First-principles data

V5S9 in Pnma / DFT (r2SCAN) / mass per unit volume 3.48 g/cm3 / E_hull (compound itself excluded from the hull) 36 meV per atom / cohesive energy 4.65 eV atom⁻¹ / density of states at the Fermi energy 0.28 per eV per atom
ThGeTe in Imm2 / DFT (r2SCAN) / shear modulus G 46 GPa / Young's modulus 116 GPa
LaRh₂Al₃ in P6/mmm / DFT (r2SCAN) / transport spin polarization (negative if minority spins dominate) 8 % / minimum plasma energy ħω_p over all directions 3.44 eV / plasma frequency maximized over polarization directions 5.81 eV / bulk resistivity times mean free path, ρ0λ 14.5 10⁻¹⁶ Ω m² / product of bulk resistivity and mean free path along the most favourable axis 9.5 10⁻¹⁶ Ω m² / resistivity–mean free path product along the least favorable axis 19.6 10⁻¹⁶ Ω m²
CsW3S7 in C2, (10-1) surface / r2SCAN+rVV10 (remark: perhaps lowered by a distortion) / specific surface energy 0.66 J/m2
CoGaGe in Pnma / DFT (r2SCAN) / net spin moment 0.00 μB/atom
Zn8AuSb16F63 in Cm / rev-vdW-DF2 / net spin moment 0.00 μB/atom
RbAgCuVTe₄ in Ama2, start: r²SCAN / G₀W₀@r2SCAN / smallest direct quasiparticle gap from G0W0 on top of r2SCAN 1.24 eV / r2SCAN-based G0W0 direct–fundamental gap difference 0.01 eV
Sr4Bi2O in I4/mmm / hybrid DFT (HSE06) / theoretical minimum direct band gap 1.60 eV / theoretical fundamental gap including spin–orbit effects 0.87 eV